DFT results

With r2SCAN meta-GGA, we obtain for the C-H pair (C$_{i}$–H$_{i}$) in Si (charge 0, C1 symmetry, local vibrational mode: the 6th highest of 7) a harmonic frequency of 554 cm^-1 and an ω$_{harm}$ (¹²C → ¹³C at the defect's C) of 551 cm^-1.
Calculations on the Ga-N pair (GaSi–NO) in low quartz (SiO$_{2}$) (charge -1, C1 symmetry, local vibrational mode: the only one, mainly a stretch of Si-N, in a phonon gap) with HSE06 at r2SCAN's lattice (remark: its lab check passed, but had no case like this) yield a harmonic frequency of 1004 cm^-1.
Calculations on the band of the bend of OH bonded to Hf and Zn (the lower in wavenumber of 2 such; one mode per cell) at the reacting site after the step O-H* + ZnEt2 → O-ZnEt* + C2H6 on hydroxylated m-HfO$_{2}$(-111) with 2.3 terminal and 2.3 bridging OH groups per nm² (simulation cell of 1.3 nm²) with r2SCAN+rVV10 (remark: such values missed their lab check in r2SCAN+rVV10; the product may have lower forms) yield a harmonic vibrational frequency of 541 cm^-1.
Calculations on the band of the scissor of PH2 bonded to Ge (one mode per cell) at the reacting site after the step PH3(g) → PH2* + H* (at two bonded surface atoms (bare Ge and bare Ge)) on otherwise H-covered Ge(110) (1.4 nm² cell) with r2SCAN+rVV10 (remark: the product may have lower forms) yield a harmonic vibrational frequency of 1075 cm^-1 and a harmonic band position after H → D exchange of 771 cm^-1.
Calculations on the band of the scissor of NH2 bonded to Si (6 modes per cell) at the reacting site after the step N-MoF5* + NH3 → N-MoF4(NH2)* + HF (earlier: MoF6 binds at N-H and loses F as HF; one surface proton had also moved) on β-Si$_{3}$N$_{4}$(0001) with NH$_{2}$ and NH coverages of 6.0 and 6.0 nm⁻² (simulation cell of 1.5 nm²) with DFT (PBEsol) (remark: such values missed their lab check in r2SCAN+rVV10; the product may have lower forms) yield an intensity-weighted mean harmonic frequency of 1499 cm^-1.